According to DFT-LDA, Y2TeSe3 (space group P-4m2) has a density of states within about 0.2 eV of the Fermi level of 0.159 states/eV per atom.
According to rev-vdW-DF2, WPt2Ni (space group #139) has a density of states within about 0.2 eV of the Fermi level of 0.717 states/eV per atom and a mean Fermi velocity of 3.369 10⁵ m/s.